Calculated properties

When the Sb/ZnSe (110) contact is calculated with r2SCAN with HSE06 band edges (remark: this method failed a lab check: a barrier's change between two contacts on one III–V crystal; this method failed a lab check: a barrier's change between two nitrides or other such compounds on Si or Ge), the E_c − E_F at the interface is 1.01 eV and the E_F − E_v at the interface is 1.28 eV. In the lab, Sb on ZnSe shows a Schottky barrier for electrons of 1.34 eV (300 K, n-type, highest reported value).

When Ta (110) (Im-3m) on top of ZrOS (110) (P213) is calculated with r2SCAN+rVV10 with HSE06 band edges (remark: this method failed a lab check: a barrier's change between two metals on one substrate), the E_c − E_F at the interface is 0.622 eV and the E_F − E_v at the interface is 2.86 eV.

We ran r2SCAN+rVV10 with HSE06 band edges on ZrAl3 (101) (I4/mmm) on top of Zn2V2O7 (110) (C2/m) (remark: this method failed a lab check: a barrier's change between two metals on one substrate) and found that its E_c − E_F at the interface is 0.323 eV and its E_F − E_v at the interface is 3.13 eV.

We ran r2SCAN+rVV10 with HSE06 band edges on P63/mcm Hf5Si3(10-10) on I-42m Cu2HgGeS4(001) (remark: this method failed a lab check: a barrier's change between two metals on one substrate) and found that its E_c − E_F at the interface is 0.526 eV and its E_F − E_v at the interface is 0.557 eV.

When Ta (100) (Im-3m) on top of Ba2ZrS4 (001) (I4/mmm) is calculated with r2SCAN+rVV10 with HSE06 band edges (remark: this method failed a lab check: a barrier's change between two metals on one substrate), the E_c − E_F at the interface is -1.09 eV and the E_F − E_v at the interface is 2.46 eV.

We ran r2SCAN+rVV10 with HSE06 band edges on a CoAl (110) coating on LiCl (001) (rock salt structure) and found that its E_c − E_F at the interface is 4.18 eV.

When Fm-3m Au(111) on P63/mmc CuAlO2(10-10), fit 3 is calculated with r2SCAN+rVV10 with HSE06 band edges (remark: this method failed a lab check: a barrier's change between two metals on one substrate), the E_c − E_F at the interface is 1.77 eV and the E_F − E_v at the interface is 1.73 eV.

We ran r2SCAN+rVV10 with HSE06 band edges on Ni (110) (Fm-3m) on top of CaB2O4 (001) (Pbcn) (remark: this method failed a lab check: a barrier's change between two metals on one substrate) and found that its E_c − E_F at the interface is 3.08 eV and its E_F − E_v at the interface is 4.14 eV.

We ran r2SCAN+rVV10 with HSE06 band edges on Pm-3m CoAl(110) on I-42d CuAlTe2(103), fit 4 (remark: this method failed a lab check: a barrier's change between two metals on one substrate) and found that its E_c − E_F at the interface is 1.60 eV and its E_F − E_v at the interface is 0.514 eV.

We ran r2SCAN+rVV10 with HSE06 band edges on single-layer SnS supported on RuO2 (110) (remark: the sheet didn't stay whole; this method failed a lab check: a barrier's change between two contacts, against spectra) and found that its E_c − E_F at the interface is 1.19 eV and its E_F − E_v at the interface is 0.948 eV.

We ran r2SCAN with HSE06 band edges on the Cr3Si/SiGe (110) contact and found that its E_c − E_F at the interface is 0.443 eV and its E_F − E_v at the interface is 0.592 eV.

When Lu (10-10) (P63/mmc) on top of SrTiO3 (100) (Pm-3m) is calculated with r2SCAN+rVV10 with HSE06 band edges (remark: this method failed a lab check: a barrier's change between two metals on one substrate), the E_c − E_F at the interface is 0.0267 eV and the E_F − E_v at the interface is 3.31 eV.